DFT results

zinc-blende GaAs (F-43m), Si on As's site next to a vacancy of Ga, net spin 0 μB at charge 0 and 1 μB at charge -1
functional: r2SCAN meta-GGA
remark: it has rearranged away from the named sites; the same atoms are lower as another defect; one charge is never the lowest (negative U); one vibration describes it poorly; from an extrapolated curve; such values missed their lab check
electron–phonon coupling strength (Huang–Rhys factor) in charge state 0, from the geometry of charge state -1: 18

beta-Ga₂O₃ (C2/m), defect pair of hydrogen at an interstitial site and an oxygen self-interstitial, net spin moment: 0 μB for charge +1, 1 μB for charge 0
functional: r2SCAN meta-GGA
remark: a lower electronic state was found; one charge is never the lowest (negative U); one vibration describes it poorly; such values missed their lab check
electron–phonon coupling strength (Huang–Rhys factor) in charge state +1, from the geometry of charge state 0: 61
effective phonon energy at charge +1, +1/0 configuration coordinate: 36 meV
effective phonon energy at charge 0, +1/0 configuration coordinate: 41 meV

GaN, defect pair of a lithium dopant on a gallium site and fluorine at an interstitial site, net spin moment: 0 μB for charge -1, 1 μB for charge -2
functional: DD-r²SCAN
remark: a lower electronic state was found; one vibration describes it poorly; such values missed their lab check
electron–phonon coupling strength (Huang–Rhys factor) in charge state -1, from the geometry of charge state -2: 72
effective phonon energy at charge -1, -1/-2 configuration coordinate: 27 meV
effective phonon energy at charge -2, -1/-2 configuration coordinate: 37 meV

beta-Si₃N₄ (P6₃/m), defect pair of an oxygen dopant on a nitrogen site and hydrogen at an interstitial site, 3-coordinate N site, mean N–Si bond length 1.74 Å, spin-only moments 1 μB (charge -1) and 0 μB (charge -2), charge -1 in a higher-lying local minimum
functional: HSE06 hybrid DFT
remark: one charge is never the lowest (negative U); it has rearranged away from the named sites; the pair isn't bound at some charges; one vibration describes it poorly; such values missed their lab check
electron–phonon coupling strength (Huang–Rhys factor) in charge state -1, from the geometry of charge state -2: 33
effective phonon energy at charge -1, -1/-2 configuration coordinate: 51 meV
electron–phonon coupling strength (Huang–Rhys factor) in charge state -2, from the geometry of charge state -1: 45
effective phonon energy at charge -2, -1/-2 configuration coordinate: 41 meV
free-to-bound emission linewidth at 0 K (hole capture in charge state -2): 0.51 eV

alpha-quartz SiO₂, defect pair of a phosphorus dopant on a silicon site and an oxygen self-interstitial, net magnetization 1 μB (q = 0), 0 μB (q = -1), metastable geometry for q = 0
functional: HISS
remark: one vibration describes it poorly; such values missed their lab check
electron–phonon coupling strength (Huang–Rhys factor) in charge state 0, from the geometry of charge state -1: 63
effective phonon energy at charge 0, 0/-1 configuration coordinate: 31 meV
electron–phonon coupling strength (Huang–Rhys factor) in charge state -1, from the geometry of charge state 0: 44
effective phonon energy at charge -1, 0/-1 configuration coordinate: 48 meV
spectral width of the emission at T = 0 K (e⁻ capture, initial q = 0): 0.61 eV
free-to-bound emission linewidth at 0 K (hole capture in charge state -1): 0.61 eV

bixbyite In₂O₃ (Ia3̄), selenium dopant on an oxygen site, net spin moment: 0 μB for charge +6, 1 μB for charge +5
functional: HISS
remark: it has rearranged away from the named sites; one charge is never the lowest (negative U); an unsure charge correction; one vibration describes it poorly; such values missed their lab check
electron–phonon coupling strength (Huang–Rhys factor) in charge state +6, from the geometry of charge state +5: 51
effective phonon energy at charge +6, +6/+5 configuration coordinate: 57 meV
effective phonon energy at charge +5, +6/+5 configuration coordinate: 31 meV

rutile TiO₂, vacant titanium site, net spin moment: 2 μB for charge 0, 1 μB for charge -1
functional: HSE06 hybrid DFT
remark: one charge is never the lowest (negative U); one vibration describes it poorly; depends on the cell's size; from an extrapolated curve; such values missed their lab check
electron–phonon coupling strength (Huang–Rhys factor) in charge state 0, from the geometry of charge state -1: 73

4H-SiC (P63mc), S on C's site next to interstitial H, on the quasi-cubic site of C, net spin 0 μB at charge +3 and 1 μB at charge +2
functional: r2SCAN meta-GGA
remark: a lower electronic state was found; it has rearranged away from the named sites; one charge is never the lowest (negative U); the pair isn't bound at some charges; one vibration describes it poorly; from an extrapolated curve; such values missed their lab check
electron–phonon coupling strength (Huang–Rhys factor) in charge state +2, from the geometry of charge state +3: 15

wurtzite AlN (P63mc), P on N's site, net spin 0 μB at charge +2 and 1 μB at charge +1, in a metastable form at charge +2
functional: DD-r²SCAN
remark: a lower electronic state was found; one vibration describes it poorly; such values missed their lab check
electron–phonon coupling strength (Huang–Rhys factor) in charge state +2, from the geometry of charge state +1: 22
effective phonon energy at charge +2, +2/+1 configuration coordinate: 47 meV
electron–phonon coupling strength (Huang–Rhys factor) in charge state +1, from the geometry of charge state +2: 58
effective phonon energy at charge +1, +2/+1 configuration coordinate: 56 meV
spectral width of the emission at T = 0 K (e⁻ capture, initial q = +2): 0.56 eV

alpha-Al₂O₃ (R3̄c), defect pair of a silicon dopant on an aluminum site and hydrogen at an interstitial site, net spin moment: 0 μB for charge +2, 1 μB for charge +1
functional: HSE06 hybrid DFT
remark: it has rearranged away from the named sites; one charge is never the lowest (negative U); the pair isn't bound at some charges; one vibration describes it poorly; such values missed their lab check
electron–phonon coupling strength (Huang–Rhys factor) in charge state +2, from the geometry of charge state +1: 27
effective phonon energy at charge +2, +2/+1 configuration coordinate: 168 meV
effective phonon energy at charge +1, +2/+1 configuration coordinate: 74 meV

h-BN (P63/mmc), Al on B's site, net spin 0 μB at charge 0 and 1 μB at charge -1
functional: DD-r²SCAN
remark: one charge is never the lowest (negative U); one vibration describes it poorly; such values missed their lab check
electron–phonon coupling strength (Huang–Rhys factor) in charge state 0, from the geometry of charge state -1: 71
effective phonon energy at charge 0, 0/-1 configuration coordinate: 28 meV
effective phonon energy at charge -1, 0/-1 configuration coordinate: 26 meV
free-to-bound emission linewidth at 0 K (hole capture in charge state -1): 0.56 eV

HfZrO4 (Pc), W on Hf's site next to interstitial H, net spin 1 μB at charge 0 and 2 μB at charge -1, in a metastable form at charge -1
functional: HISS
remark: one vibration describes it poorly; such values missed their lab check
electron–phonon coupling strength (Huang–Rhys factor) in charge state 0, from the geometry of charge state -1: 41
effective phonon energy at charge 0, 0/-1 configuration coordinate: 36 meV
electron–phonon coupling strength (Huang–Rhys factor) in charge state -1, from the geometry of charge state 0: 65
effective phonon energy at charge -1, 0/-1 configuration coordinate: 24 meV